DFT results

tetragonal HfLaNaO6Zr [I-4] | DFT (PBE) (remark: doubtful: the cell and its end members may not have kept one structure) | formation energy referenced to the I-42m phases of NaLaHf2O6 and NaLaZr2O6: 0.217 meV atom⁻¹
tetragonal ordered CoGe0.4Si0.6 [P4/mmm] | MACE-MPA-0 (machine-learned potential) | elastic stiffness coefficient c44: 19.47 GPa
tetragonal BiHfPd [I4mm], neutral Bi-on-Pd antisite defect, 27 atoms per supercell, pure elements as reference | DFT (r2SCAN) | defect formation energy: 2.15 eV
ScCd3 [P63/mmc], (0001) surface, 4.9 Å film | DFT (PBEsol) (remark: doubtful: it includes the strain energy of another functional's geometry) | surface energy per unit area: 0.96 J m⁻²
ordered GeSe0.75S0.25, substitutional Sb on the S site in a sheet, site fraction 1/4 | DFT (PBE) | calculated width of the largest electronic gap close to E_F: 0.877 eV | calculated gap between the highest occupied and lowest unoccupied levels: 0.000 eV
tetragonal Be2Cd3S4Te(100) surface [I-4m2], 3.9 Å thick | r2SCAN+D3(BJ) | CBM depth below vacuum: 2.85 eV
hexagonal AlC2V [P63mc] | DFT (PBEsol) (remark: without LO-TO splitting) | top zone-centre optical mode: 835 cm^-1
monoclinic ordered Ga0.25Al0.75As0.5Sb0.25P0.25 [Pm], neutral As interstitial, cell size N_atoms = 32 | DFT (PBEsol) | maximum host-atom displacement: 0.779 Å